| Formula | System | Functional | Remark | Average F–Zn ICOHP of added F bonded to 2 Zn [eV] | Average F–Zn ICOBI of added F atoms coordinated to 2 Zn |
|---|---|---|---|---|---|
| amorphous InGaZnO4 with 3.4 oxygen atoms per nm² of its clean surface exchanged for fluorine at 2 F per O | 1.16 nm² supercell | r2SCAN+rVV10 | a rebuilt layer, which a real surface needn't reach; from a provisional projection; one patch of a glass that a learned potential made | -1.69 | 0.19 |